Formula	Case	Functional	Remark	Result
low-density amorphous structure of InGaZnO₄ at 5.24 grams per cubic centimetre	O atom (bonded to 1 In, 1 Ga and 2 Zn; 2.83 Å from the defect) at an O vacancy (charge +2; the missing O was bonded to 1 In, 2 Ga and 1 Zn; nearest metals Ga at 1.9 Å, Ga at 2.0 Å, Zn at 2.1 Å, In at 2.5 Å and Zn at 3.7 Å)	r2SCAN meta-GGA	such values missed their lab check; a learned potential made the glass; includes a lasting rearrangement of the glass	nuclear quadrupole coupling constant C_Q of ¹⁷O -3.67 MHz; quadrupolar asymmetry parameter ηQ 0.74
amorphous In-Ga-Zn oxide (In:Ga:Zn = 4:1:1)	O atom (bonded to 4 In; 3.05 Å from the defect) at an O vacancy (charge +2; the missing O was bonded to 3 In and 1 Ga; nearest metals In at 2.2 Å, Ga at 2.2 Å, In at 2.4 Å, In at 2.7 Å and Zn at 3.0 Å)	LAK on r2SCAN geometries	such values missed their lab check; a learned potential made the glass; includes a lasting rearrangement of the glass	nuclear quadrupole coupling constant C_Q of ¹⁷O 3.39 MHz
amorphous In-Ga-Zn oxide (In:Ga:Zn = 5:1:6)	O atom (bonded to 3 In and 1 Ga; 3.31 Å from the defect) at an O vacancy (charge 0; the missing O was bonded to 2 In and 2 Zn; nearest metals In at 1.6 Å, Zn at 1.8 Å, Zn at 2.1 Å, In at 2.3 Å and Ga at 3.7 Å)	LAK on r2SCAN geometries	such values missed their lab check; a learned potential made the glass	nuclear quadrupole coupling constant C_Q of ¹⁷O 2.16 MHz
am-Ga₂O₃	O atom (bonded to 4 Ga; 3.35 Å from the defect) at an O vacancy holding one H (charge +1; as H on metal; the missing O was bonded to 3 Ga; nearest metals Ga at 1.7 Å, Ga at 2.5 Å, Ga at 2.6 Å, Ga at 3.6 Å and Ga at 3.6 Å)	LAK on r2SCAN geometries	such values missed their lab check; a learned potential made the glass; includes a lasting rearrangement of the glass	nuclear quadrupole coupling constant C_Q of ¹⁷O 2.64 MHz